DFT results

| Compound | Symmetry | Case | Method | A_iso(¹³C) [MHz] | Axial component b of the carbon-13 hyperfine tensor (A∥ = a + 2b) [MHz] | Spin density integrated over the atom's Voronoi cell [electrons] |
|---|---|---|---|---|---|---|
| carbon | #227 | (Be(C) + Ge(C)) complex, charge -1, spin 1/2, about C3v symmetry, nucleus: C with 4 C at 1.53 to 1.55 Å, 4.95 Å from the atom with the most spin, mean of 3 alike | PBEsol on HSE06 geometries | 18.1 | 1.92 | 0.016 |
| 3C-silicon carbide | #216 | Be(Si) center, 3C polytype, charge 0, spin 1, about C2v symmetry, nucleus: C with 4 Si at 1.89 to 1.90 Å, 3.0 Å from the atom with the most spin, mean of 4 alike | PBEsol on HSE06 geometries | 3.35 | 2.44 | 0.045 |